Calculated properties

With MS-PBEl, we obtain for Sb substituting for Si in TiRuSi (Pnma) (12.5% Sb) a N(E) within ~0.4 eV of EF of 0.462 states/eV per atom.

With MACE-MPA-0 (machine-learned potential), we obtain for TiMo₆ (Fmmm) a bulk modulus B of 264 GPa.

With BEEF-vdW, we obtain for ScS (P6₃/mmc) a N(E) within ~0.4 eV of EF of 0.450 states/eV per atom.

Calculations on MgCd5SeTe5 (Pm) with PBEsol yield a computed maximum bandgap in the neighbourhood of the Fermi energy of 0.706 eV and a computed HOMO-LUMO gap of 0.706 eV.

With r²SCAN, we obtain for NiCu₅ (P3̄m1) a magnetization M of 0.06 μ_B/atom.

Calculations on an ultrathin sheet of CaThI₆ (C2/m) (2L) with HISS+SOC yield an electron affinity χ of 3.48 eV.

Calculations on Ca₂In₄O₇N (Cm) (short dopant–dopant distance) with HSE06 yield a computed HOMO-LUMO gap of 1.481 eV.

Calculations on a neutral Te self-interstitial in GeBi₂Sb₂Te₇ (P3̄m1) (calculated in a cell of 36 atoms) with r2SCAN+rVV10 yield a max. displacement of host atoms of 1.082 Å.

Calculations on the (110) surface of Ti5RuFe4 (P4/mmm) (4.2 Å film) with HSE06 (remark: doubtful: it includes the strain energy of another functional's geometry) yield a specific surface energy of 3.15 J m-2.

Calculations on the (100) surface plane of Ca₃Cu₄Ga₄ (I4̄3m) (11.2 Å thick layer) with LDA yield a N(E) within ~0.2 eV of EF of 0.663 states/eV per atom.

With r2SCAN+rVV10, we obtain for HPbOI (C2/m) a computed maximum bandgap in the neighbourhood of the Fermi energy of 2.596 eV and a computed HOMO-LUMO gap of 2.596 eV.

Calculations on the (11-20) surface of Ca2MgO3 (P-3m1) (4.9 Å film) with r²SCAN yield a VBM depth below vacuum of 3.77 eV.

With WC, we obtain for a (111)-oriented film of Ti₃Ga (t ≈ 9 Å, outermost Ga atoms replaced with Al) a N(E) within ~0.2 eV of EF of 1.188 states/eV per atom, a spin polarization ratio near the Fermi energy of 10.60 % and a maximum site-projected spin moment of 0.416 μ_B.

Calculations on the (101̄0) surface plane of MgY₂S₃ (P3̄m1) (9.8 Å thick layer) with HSE06 (remark: doubtful) yield a N(E) within ~0.2 eV of EF of 0.364 states/eV per atom.

With HISS, we obtain for Hf₆HgBi₂ (P6̄2m) a computed band-gap energy of 0.00 eV.

With HSE06, we obtain for the (101̄0) surface plane of beta-Po (12.4 Å thick layer) (remark: doubtful: it includes the strain energy of another functional's geometry) a specific surface energy of 0.18 J m-2.